DFT results

| Crystal | Space group | Case | Functional | Remark | Result |
|---|---|---|---|---|---|
| Sc2Cu2Si3 | P2_1/m, No. 11 | neutral Cu antisite on the Sc site (Cu(Sc)) (9-fold site), 28-site supercell, all Δμ = 0 relative to the elemental phases | HSE06 | doubtful: it includes the strain energy of another functional's geometry | ΔE_f 3.33 eV |
| Hf5Fe4Pd | P4/mmm | - | HSE06 | doubtful | DOS within ~0.2 eV of E_F 0.197 states/eV per atom |
| La4GeSb | - | (001) film, about 9 Å thick (on the ordered crystal's own axes), with P for the outermost Sb | vdW-DF3-opt2 | doubtful | DOS within ~0.2 eV of E_F 1.605 states/eV per atom |
| chalcopyrite copper thiogallate | - | Na atom occupying a Cu lattice site (Na(Cu)), substituted fraction x = 1/10 | r2SCAN | - | unit-cell parameter a 5.369 Å; c lattice constant 10.53 Å; doped-site bond distance d_avg, averaged over the 4 nearest neighbours 2.566 Å; relative change in volume per atom 2.121 % |